{"compound": "tetragonal Ti2AlSn", "space_group": "#123", "system": "neutral vacancy on the Al sublattice, 32-site supercell", "method": "r²SCAN+rVV10", "density of states within about 0.4 eV of the Fermi energy [states/eV per atom]": 0.732}